DFT results

GGA-PBEsol predicts that FeB (P-6m2) has a lowest optical phonon at the zone centre (negative if imaginary) of 580.3 cm⁻¹.
r²SCAN predicts that Al3SbTe2 (No. 71) has a lowest optical phonon at the zone centre (negative if imaginary) of 84.29 cm⁻¹.
CHGNet 0.3.0 (machine-learned potential) gives Ag3PS4 (No. 31) a lowest optical phonon at the zone centre (negative if imaginary) of 15.27 cm⁻¹.
r²SCAN gives ordered CaSe0.8Te0.2 (No. 87) (ε_biax = -3% in the (001) plane) a lowest optical phonon at the zone centre (negative if imaginary) of 75.10 cm⁻¹, a mean electronic relative permittivity of 5.391, a long-wavelength refractive index (mean over directions) of 2.322 and a birefringence (extraordinary less ordinary index) of -0.023.
r²SCAN predicts that ordered TaHfGe0.5Si0.5 (No. 99) has a lowest optical phonon at the zone centre (negative if imaginary) of 36.58 cm⁻¹.
HSE gives AuCs5O2Se (No. 123) (with the lattice vectors of Cs5AuO2Te) a lowest optical phonon at the zone centre (negative if imaginary) of 25.49 cm⁻¹.
MACE-MPA-0 (machine-learned potential) predicts that ZrTi4N4 (No. 87) (ε_biax = -4.5% in the (001) plane) has a lowest optical phonon at the zone centre (negative if imaginary) of 171.2 cm⁻¹.
DFT-LDA predicts that ordered PbCdS1.5Se0.5 (No. 166) has a lowest optical phonon at the zone centre (negative if imaginary) of 50.45 cm⁻¹.
r²SCAN predicts that Zn3Hg3Se5Te (No. 156) has a lowest optical phonon at the zone centre (negative if imaginary) of 16.17 cm⁻¹.
GGA-PBEsol predicts that ordered In0.75Al0.25Sb (No. 121) has a lowest optical phonon at the zone centre (negative if imaginary) of 40.38 cm⁻¹, a mean lattice thermal conductivity at 300 K of 10.13 W/(m K), a lattice thermal conductivity across the c axis at 300 K of 10.39 W/(m K), a lattice thermal conductivity along the c axis at 300 K of 9.598 W/(m K) and a mean lattice thermal conductivity at 300 K with a single isotope of each element of 10.18 W/(m K).
SevenNet-l3i5 (machine-learned potential) gives ordered InSb0.75P0.25 (No. 8) a lowest optical phonon at the zone centre (negative if imaginary) of 31.88 cm⁻¹.
PET-OMat-S (machine-learned potential) gives SnCo8 (No. 139) a lowest optical phonon at the zone centre (negative if imaginary) of 113.1 cm⁻¹.